PbGeC2 (P-4m2), neutral H interstitial defect (H_i), 32-atom supercell, referenced to the pure elements
functional: r²SCAN
remark: doubtful: it includes the strain energy of another functional's geometry
formation enthalpy: 1.5 eV

In2GaSbAs2 (P3m1), Si substituting for Ga (next to 3 As and 1 Sb), 1 in 6
functional: r²SCAN
cell parameter a: 4.336 Å
lattice constant c: 21.20 Å
average distance from the impurity site to the 4 nearest atoms: 2.524 Å
lattice volume change on a per-atom basis: 0.245 %

PdNi, (110) film, thickness ≈ 9 Å, indexed as {100} in the underlying cubic cell
functional: WC
net magnetic moment μ: 0.5 μ_B/atom

LiTi3S6 (P-3m1), neutral S vacancy (site 3 of 3), 40-atom cell
functional: r²SCAN
mean density of states in a window of roughly ±0.4 eV centred on EF: 0.429 states/eV per atom

bcc gold, (001) surface, 5.0 Å thick film
functional: GGA-PBE
mean density of states in a window of roughly ±0.2 eV centred on EF: 0.275 states/eV per atom

δ-molybdenum mononitride (P63mc), neutral N monovacancy (V_N) (site 2 of 2), 32-atom host supercell
functional: GGA-PBEsol
mean density of states in a window of roughly ±0.4 eV centred on EF: 0.444 states/eV per atom

InAl2BP4 (P3m1), neutral Al monovacancy (V_Al) (site 2 of 2), 32-atom host supercell
functional: HSE
remark: doubtful
net spin magnetic moment per cell: 0.500 Bohr magnetons
largest single-site spin moment (m_max): 0.068 Bohr magnetons

galena (lead sulfide), (110) surface, 8.3 Å thick film
functional: GGA-PBE
computed direct gap Eg,dir: 1.336 eV
experimental value: bulk PbS (rocksalt, Fm-3m): smallest direct gap 0.41 eV (300 K)